DFT results

2H-AlN, Li–Ti defect pair (Li_Al–Ti_Al), charge -2, spin 1/2, about Cs symmetry, nucleus: Al with 4 N at 1.86 to 1.92 Å, 3.26 Å from the atom with the most spin, mean of 2 alike by PBEsol on HSE06 geometries (remark: the isotropic part lacks core polarization) → ²⁷Al isotropic hyperfine coupling constant 13.9 MHz, b(²⁷Al) = (A_∥ − A_iso)/2 1.08 MHz
α-Al2O3, C–F defect pair (C_O–F_O), charge +1, spin 1, about C1 symmetry, nucleus: Al with 5 O at 1.82 to 2.09 Å and 1 C at 2.10 Å, 2.1 Å from the atom with the most spin by DD-PBE0 on HSE06 geometries (remark: the ground state is unsure; the isotropic part lacks core polarization) → ²⁷Al isotropic hyperfine coupling constant 30.4 MHz, b(²⁷Al) = (A_∥ − A_iso)/2 5.48 MHz